DFT results

formula  space group  method  self-consistent anisotropy constant K in r2SCAN [MJ/m³]  self-consistent anisotropy energy per magnetic atom in r2SCAN [meV]
PbMnI4  R-3m  r2SCAN with spin-orbit coupling, self-consistent  0.04  0.053
tetragonal TaCo₂Ir  P4/mmm  r2SCAN with spin-orbit coupling, self-consistent  5.87  0.954
LiNbO3-type LiOsO3  R3c  r2SCAN with spin-orbit coupling, self-consistent  7.02  2.143
CrWF6  P312  r2SCAN with spin-orbit coupling, self-consistent  -11.74  -3.609
CoIr  P4/mmm  r2SCAN with spin-orbit coupling, self-consistent  6.90  1.087
hexagonal FeIr₃  P6₃/mmc  r2SCAN with spin-orbit coupling, self-consistent  4.26  1.463
MnIrP  Pnma  r2SCAN with spin-orbit coupling, self-consistent  0.51  0.132
rhombohedral MgReO₃  R-3  r2SCAN with spin-orbit coupling, self-consistent  -22.62  -7.324